Computed values

Compound & Symmetry & Method & Result \\
\hline
C$_{13}$H$_{17}$BCl$_{2}$N$_{2}$ & Cc, no. 9 & DFT-HSE06 & theoretical band-gap energy 4.94 eV \\
YNi$_{2}$Ge & R-3m, no. 166 & DFT-r2SCAN & plasma frequency 5.47 eV; root-mean-square Fermi velocity 5.60 ×10⁵ m/s; ρλ 10.0 ×10⁻¹⁶ Ω m²; lowest free-carrier plasma energy 3.99 eV; largest principal plasma frequency 6.07 eV; ρλ product along the best axis 8.18 ×10⁻¹⁶ Ω m² \\